vdW-DF-cx predicts that Sn$_{2}$HgBi$_{2}$ in P4/mbm, tetragonal has a density of states N(E) averaged over approximately E$_{F}$ ± 0.2 eV of 0.483 states/eV per atom.
DFT-PBEsol gives the (111) surface of VRh3 in Pm-3m (8.7 Å film) a density of states N(E) averaged over approximately E$_{F}$ ± 0.2 eV of 1.083 states/eV per atom.
DFT (r2SCAN) predicts that Pb$_{3}$ZnSTe$_{3}$ in Amm2, orthorhombic has a volume of 32 Å³/atom.
r²SCAN+rVV10 predicts that the FeCo$_{4}$Ni$_{7}$(001) surface in P$\bar{1}$, triclinic (6.0 Å film) has a net spin moment of 1.3 Bohr magnetons per atom.
HISS gives a (11$\bar{2}$0)-cut slab of Ni$_{2}$Ga$_{2}$Al (about 8 Å thick (on the ordered crystal's own axes), with Si for the outermost Al) a density of states N(E) averaged over approximately E$_{F}$ ± 0.2 eV of 0.316 states/eV per atom.
r²SCAN+rVV10 predicts that Ge2BiSb3Te8 in Pm has a hole effective mass (harmonic mean over directions) of 0.101 m₀ and an excess enthalpy over a mechanical mixture of R$\bar{3}$m GeBi$_{2}$Te$_{4}$ and R$\bar{3}$m GeSb$_{2}$Te$_{4}$ of 0.471 meV per atom.
SG4 predicts that the PdAu$_{2}$In$_{6}$(001) surface in Immm, orthorhombic (13.7 Å film) has an E$_{vac}$ − E$_{F}$ of 4.2 eV.
DFT (r2SCAN) gives GaAl$_{3}$P$_{3}$Sb in Cm, monoclinic a volume of 22 Å³/atom.
DFT (r2SCAN) predicts that TiPd2 in I4/mmm has a lattice parameter along the a axis of 3.248 Å and a lattice parameter c of 8.661 Å. Experimentally, it has a = 3.24, c = 8.48 Å (MoSi2 type).
DFT (r2SCAN) predicts that the (10-10) surface of CaAu2AgZn2 in P-3m1 (7.7 Å film) has a surface formation energy of 1.1 J/m^2.
HISS predicts that a neutral Zr-on-Ga antisite in Zr4GaSnC2 in P-6m2 (32-atom cell) has a density of states N(E) averaged over approximately E$_{F}$ ± 0.4 eV of 0.350 states/eV per atom.
r²SCAN+SOC predicts that neutral nitrogen in an interstitial position in ordered Mg$_{0.5}$Zn$_{0.5}$Pd in I4/mmm, tetragonal (32-atom cell) has a density of states N(E) averaged over approximately E$_{F}$ ± 0.4 eV of 0.241 states/eV per atom.
PET-OMAD-S (machine-learned potential) predicts that the (100) surface of CaHOF in Pmn21 (8.8 Å film) has a surface formation energy of 0.8 J/m^2.
MACE-MPA-0 (machine-learned potential) gives Zn substituting for In in Y2ZrInC in P4/mmm (1 in 6) a substitutional energy of 1.2 eV.
vdW-DF3-opt1 gives the LaInAl(11$\bar{2}$0) surface in P$\bar{6}$m2, hexagonal (11.9 Å film) (remark: doubtful: it includes the strain energy of another functional's geometry) a surface formation energy of 1.1 J/m^2.
hybrid DFT (HSE06) gives the SrNi$_{3}$Ge$_{2}$(10$\bar{1}$0) surface in P6$_{3}$/mmc, hexagonal (6.9 Å film) (remark: doubtful: it includes the strain energy of another functional's geometry) a surface formation energy of 1.6 J/m^2.
r²SCAN+rVV10 gives a neutral missing gallium atom (site 1 of 4) in Ga$_{4}$AlAs$_{4}$Sb in R3m, rhombohedral (30-atom cell, from the pure elements) (remark: doubtful: it includes the strain energy of another functional's geometry) a defect formation enthalpy ΔH$_{f}$ of 3.2 eV.
hybrid DFT (HSE06) gives an arsenic-on-oxygen substitution in cubic rhenium(VI) oxide in Pm$\bar{3}$m, cubic (1 in 24) a density of states N(E) averaged over approximately E$_{F}$ ± 0.4 eV of 0.210 states/eV per atom.
SevenNet-l3i5 (machine-learned potential) predicts that RhCo2Ni in P4mm has a c$_{44}$ of 123.6 GPa, a Poisson's ratio ν$_{H}$ in the Hill approximation of 0.338, a polycrystalline P-wave velocity of 5.777 km/s, a transverse elastic wave velocity in the polycrystal of 2.860 km/s and an elastic Debye temperature θ$_{D}$ of 419.4 K.
r²SCAN+rVV10 predicts that the (110) surface of Zr2Ni2In in Cmmm (11.3 Å film) has a calculated bandgap energy of 0.0 eV.
vdW-DF2 predicts that the BaAg$_{4}$As$_{2}$(001) surface in P4$_{2}$/mnm, tetragonal (6.4 Å film) (remark: doubtful: it includes the strain energy of another functional's geometry) has a surface formation energy of 0.7 J/m^2.
r²SCAN+SOC predicts that the (10-10) surface of MgZrSb2 in P-3m1 (14.1 Å film) (remark: doubtful: it includes the strain energy of another functional's geometry) has a surface formation energy of 0.8 J/m^2.
DFT-PBEsol predicts that an indium-on-tin substitution in PtAu$_{2}$Sn$_{3}$ in R$\bar{3}$c, rhombohedral (1 in 12) has a density of states N(E) averaged over approximately E$_{F}$ ± 0.4 eV of 0.397 states/eV per atom.
DFT (r2SCAN) predicts that a neutral antimony antisite on the phosphorus site in In$_{5}$GaP$_{4}$Sb$_{2}$ in C222, orthorhombic (24-atom cell) has an average outward relaxation of the first-neighbor shell around the defect of 0.177 Å and a largest host-atom relaxation distance of 0.211 Å.
DFT-PBEsol gives a (100)-cut slab of Ca$_{2}$CuFeO$_{3}$S (about 8 Å thick, with Mn for the outermost Fe) a net spin moment of 0.5 Bohr magnetons per atom.
DFT (r2SCAN) gives Ba$_{2}$GaSe in Cmcm, orthorhombic an E$_{form}$ of -1.4 eV atom⁻¹.
DFT-PBEsol gives RhCu3Al6 in P3m1 a c$_{33}$ of 301.5 GPa, a c$_{44}$ of 74.95 GPa, a Poisson's ratio ν$_{H}$ in the Hill approximation of 0.236, a polycrystalline P-wave velocity of 6.713 km/s, a transverse elastic wave velocity in the polycrystal of 3.945 km/s and an elastic Debye temperature θ$_{D}$ of 531.2 K.
hybrid DFT (HSE06) predicts that Fe$_{3}$GaSn$_{2}$ in P6/mmm, hexagonal (remark: doubtful) has a maximum local spin moment of 2.831 μB.
AM05 predicts that tetragonal zircon bismuth vanadium tetraoxide has a calculated maximum gap around the Fermi energy of 2.576 eV and a calculated E$_{gap}$ (HOMO-LUMO) of 2.576 eV.
DFT (LDA) gives the Y$_{2}$PdGa(110) surface in Fm$\bar{3}$m, cubic (12.4 Å film) a density of states N(E) averaged over approximately E$_{F}$ ± 0.2 eV of 0.762 states/eV per atom.
DFT (LDA) predicts that the BaAl$_{2}$Te$_{4}$(100) surface in P4/nbm, tetragonal (12.7 Å film) has a valence band maximum below the vacuum level of 5.6 eV.
MACE-MPA-0 (machine-learned potential) gives a neutral missing hafnium atom (next to 3 Hf, 1 Nb and 12 V) in Hf$_{3}$NbV$_{8}$ in Cm, monoclinic (36-atom cell, from the pure elements) a defect formation enthalpy ΔH$_{f}$ of 3.5 eV.